rev-vdW-DF2 predicts that SiH₃ adsorbed on Br-precovered Mo(321) with 6.3 Br atoms per nm² (simulation cell of 1.11 nm² in the surface plane) (remark: the layer rearranges into a higher form than its reference, and a lower one may exist) has a d_min(Si–Mo), adsorbate Si to surface Mo of 2.52 angstrom, a d_min(H–Mo), adsorbate H to surface Mo of 1.85 angstrom and a d_max(Si-H) within the adsorbate of 1.69 angstrom.